Calculated properties

Q: What does HSE12 give for the titanium tungsten niobium carbide TiW<sub>2</sub>Nb<sub>3</sub>C<sub>3</sub> (space group No. 146)?
A: The computed electronic band gap is 0.00 eV.

Task: estimate the PBEsol result for the iron selenide Fe<sub>3</sub>Se (space group No. 63).
Answer: magnetization M 1.46 Bohr magnetons per atom

Task: estimate the HISS result for Mg<sub>3</sub>Hf<sub>4</sub>Zr<sub>2</sub> intermetallic (space group No. 2) (under an applied pressure of 4 GPa).
Answer: computed electronic band gap 0.00 eV

Q: What does r2SCAN give for nickel trialuminide (space group No. 2)?
A: The average volume per atom is 13.8 Å^3/atom.